First-principles data

r2SCAN run on Au2 Mg1 Sn1 Sr1 in I-4m2 finished: real part of the dielectric constant at a wavelength of 633 nm = -7.8, imaginary part of the dielectric constant at a wavelength of 633 nm = 20
r2SCAN run on Pd3Si in I-4 finished: real part of the dielectric constant at a wavelength of 633 nm = -5.3, imaginary part of the dielectric constant at a wavelength of 633 nm = 16
r2SCAN run on Al4 La1 Sc1 in R-3m finished: real part of the dielectric constant at a wavelength of 633 nm = -2.8, imaginary part of the dielectric constant at a wavelength of 633 nm = 29
r2SCAN run on Au1 Ga2 Pd1 Sr1 in P4/nmm finished: real part of the dielectric constant at a wavelength of 633 nm = -14, imaginary part of the dielectric constant at a wavelength of 633 nm = 15
r2SCAN run on Al1 Au2 Hf2 in Cmmm finished: real part of the dielectric constant at a wavelength of 633 nm = -0.65, imaginary part of the dielectric constant at a wavelength of 633 nm = 16
r2SCAN run on Cu1 Ga1 Ni1 Zn1 in F-43m finished: real part of the dielectric constant at a wavelength of 633 nm = -3.1, imaginary part of the dielectric constant at a wavelength of 633 nm = 6.3
r2SCAN run on Cr3 V1 in Immm finished: real part of the dielectric constant at a wavelength of 633 nm = 22, imaginary part of the dielectric constant at a wavelength of 633 nm = 31
r2SCAN run on Al7 Ir4 Mg3 in C2/m finished: real part of the dielectric constant at a wavelength of 633 nm = -1.1, imaginary part of the dielectric constant at a wavelength of 633 nm = 11
r2SCAN run on Mo1 Ta1 W4 in P21/m finished: real part of the dielectric constant at a wavelength of 633 nm = -2.5, imaginary part of the dielectric constant at a wavelength of 633 nm = 23
r²SCAN+rVV10 run on In1 Sb1 Te3 in P21/m finished: real part of the dielectric constant at a wavelength of 633 nm = 18, imaginary part of the dielectric constant at a wavelength of 633 nm = 19
r2SCAN run on Al1 La3 Zn3 in C2/m finished: real part of the dielectric constant at a wavelength of 633 nm = -4.8, imaginary part of the dielectric constant at a wavelength of 633 nm = 22
r2SCAN run on Zr4Al3C6 in P63/mmc finished: real part of the dielectric constant at a wavelength of 633 nm = 11, imaginary part of the dielectric constant at a wavelength of 633 nm = 6.2
r2SCAN run on Ba1 In5 Pt2 in Immm finished: real part of the dielectric constant at a wavelength of 633 nm = -11, imaginary part of the dielectric constant at a wavelength of 633 nm = 20
r2SCAN run on Cu1 Mg1 Zr4 in P4/mmm finished: real part of the dielectric constant at a wavelength of 633 nm = -5.4, imaginary part of the dielectric constant at a wavelength of 633 nm = 23
r2SCAN run on Ge6 Ir4 Sr1 in I-42m finished: real part of the dielectric constant at a wavelength of 633 nm = 20, imaginary part of the dielectric constant at a wavelength of 633 nm = 11
r2SCAN run on Hf2 Mg1 P3 in P-3m1 finished: real part of the dielectric constant at a wavelength of 633 nm = 6.9, imaginary part of the dielectric constant at a wavelength of 633 nm = 8.1
r2SCAN run on titanium monotelluride (TiTe) in P-6m2 finished: real part of the dielectric constant at a wavelength of 633 nm = 9.1, imaginary part of the dielectric constant at a wavelength of 633 nm = 18
r2SCAN run on Nb1 Pd14 Zn1 in P4/mmm finished: real part of the dielectric constant at a wavelength of 633 nm = -16, imaginary part of the dielectric constant at a wavelength of 633 nm = 27
r2SCAN run on Au2Zn2Sn in I4/mmm finished: real part of the dielectric constant at a wavelength of 633 nm = -19, imaginary part of the dielectric constant at a wavelength of 633 nm = 19
r2SCAN run on ordered Ba0.5Sr0.5Ag2 in Immm finished: real part of the dielectric constant at a wavelength of 633 nm = -8.1, imaginary part of the dielectric constant at a wavelength of 633 nm = 13
r2SCAN run on LaRh2Zn9 in I41/amd finished: real part of the dielectric constant at a wavelength of 633 nm = -6.9, imaginary part of the dielectric constant at a wavelength of 633 nm = 19
r²SCAN+rVV10 run on indium monotelluride (InTe) in P63/mmc finished: real part of the dielectric constant at a wavelength of 633 nm = 10, imaginary part of the dielectric constant at a wavelength of 633 nm = 8.0
r2SCAN run on Ca1 Mg3 Rh2 in P6/mmm finished: real part of the dielectric constant at a wavelength of 633 nm = -3.4, imaginary part of the dielectric constant at a wavelength of 633 nm = 12
r2SCAN run on BaIr2In9 in P6/mmm finished: real part of the dielectric constant at a wavelength of 633 nm = -6.4, imaginary part of the dielectric constant at a wavelength of 633 nm = 29